DFT results

DD-PBE0 on HSE06 geometries gives the C–Si complex (C_{i}–Si_{C}) in 4H-SiC (4H polytype, charge +1, spin 1/2, on the quasi-cubic site of C, about Cs symmetry, nucleus: C with 1 C at 1.43 Å and 3 Si at 1.80 to 1.91 Å, part of the defect and with the most spin) (remark: this charge is never the stable one) a carbon-13 contact hyperfine coupling of 58.6 MHz, an anisotropic ¹³C HFC A_aniso (A∥ = A_iso + 2A_aniso) of 53.4 MHz and an integrated spin magnetization in the atom's Voronoi volume of 0.533 electrons.

HSE06 predicts that Ge on C's site next to a vacancy of C in C (Fd-3m) (charge -1, spin 1/2, about C2h symmetry, nucleus: C with 4 C at 1.52 to 1.55 Å, 2.44 Å from the atom with the most spin, mean of 4 alike) has a carbon-13 contact hyperfine coupling of 9.09 MHz, an anisotropic ¹³C HFC A_aniso (A∥ = A_iso + 2A_aniso) of 1.96 MHz, an integrated spin magnetization in the atom's Voronoi volume of 0.013 electrons, an integrated s spin density inside the atomic PAW sphere of 0.002 electrons and a p-orbital spin population in the atom's PAW sphere of 0.009 electrons.